Task: estimate the r2SCAN result for U$_2$SnN$_2$ (uranium tin nitride) (I4/mmm, tetragonal).
Answer: mean interband ε2 from 800 to 2500 nm 15

Q: What does r2SCAN+rVV10 give for Sr$_2$CaZn$_2$Ge$_2$ (strontium calcium zinc germanide) (R-3m, rhombohedral)?
A: The mean interband ε2 from 800 to 2500 nm is 16.